Calculated properties

Calculations on V_Zr-mediated La_Zr diffusion in monoclinic ZrO2 (net charge -5) with RPA+ on r²SCAN's orbitals (remark: this method missed its lab check) yield an energy barrier to migration along [0 0 1] of 2.84 eV.
With DFT-HSE06, we obtain for C migration by the interstitial mechanism in GeO2 (P3121) (α-quartz, charge +4) (remark: r2SCAN's barrier changed by +0.40 eV from the smaller supercell to the larger, so it may not be converged in the cell's size; In r2SCAN a form with the displaced host atom further from the guest, or the host further rearranged, lies up to 0.3 eV below the lowest compact form) a migration barrier in all three dimensions of 1.59 eV.
With DFT-r2SCAN, we obtain for O_i migration in ordered zinc-blende In0.5Ga0.5As (net charge 0) a barrier height for (0 0 1) in-plane migration of 1.51 eV.
Calculations on Au_i migration in diamond-cubic Si (singly positive) with DFT-HSE06 yield a migration energy for three-dimensional diffusion of 0.11 eV.